DFT results

compound	system	method	remark	C_Q (e²qQ/h) of ⁶⁷Zn [MHz]	asymmetry parameter of the nuclear quadrupole interaction
InGaZnO4 (amorphous, low density, 4.75 g/cm³)	Zn atom (bonded to 4 O; 3.42 Å from the defect) at interstitial H (charge +1; as a hydroxyl; nearest metals Zn at 2.5 Å, Ga at 2.6 Å, Zn at 2.6 Å, In at 2.6 Å and In at 2.8 Å)	DFT (r2SCAN)	such values missed their lab check; a learned potential made the glass	27.5	0.29